Task: estimate the optPBE-vdW result for S_Se (next to 1 Bi and 5 Sb) in Bi2Sb4Se3Te6 (No. 1) (1 out of 6) (remark: doubtful: it includes the strain energy of another functional's geometry).
Answer: energy of substitution -0.10 eV

Task: estimate the rVV10 result for Te2AsPS (No. 12) (remark: doubtful).
Answer: reciprocal of the direction-averaged inverse hole effective mass 0.273 m0